DFT results

TiAg3F7 (space group Cm, No. 8) was studied in LC-ωPBE, where its computed smallest direct gap equals 9.735 eV. HfNbN2 (space group P-3m1) was studied in optB88-vdW, where its volume equals 11 Å³ per atom. Ga2In2PSb3 (space group Cm, No. 8) (at 4.5 GPa) was studied in SevenNet-l3i5 (machine-learned potential), where its volume equals 28 Å³ per atom. Ni4VNb3 (space group I4mm, No. 107) was studied in PET-OMat-S (machine-learned potential), where its bulk modulus equals 181 GPa. Al4Pt2Ru (space group R-3m, No. 166) (-2% uniaxial strain along [0001]) was studied in DFT-r2SCAN, where its lattice constant a equals 4.235 Å, its lattice constant c equals 20.18 Å, its density equals 9.519 g/cm³, its mean distance to the nearest neighbour equals 2.517 Å, its shortest distance from Ru to its first shell of neighbours equals 2.577 Å and its longest distance from Ru to its first shell of neighbours equals 2.961 Å. AgRu2Mo (space group P4/mmm, No. 123) was studied in MACE-MPA-0 (machine-learned potential), where its volume equals 15 Å³ per atom. V3C2N (space group Immm, No. 71) was studied in DFT-PBEsol, where its volume equals 9 Å³ per atom. Within DFT-PBEsol, GaInLi2S4 (space group I-4, No. 82) is found to have a hole mass (harmonic mean over directions) of 0.638 m_e, a shear modulus (Hill average) of 18.66 GPa, a Young's modulus (Hill average) of 48.89 GPa, an elastic constant C11 of 56.84 GPa and an elastic constant C12 of 30.80 GPa.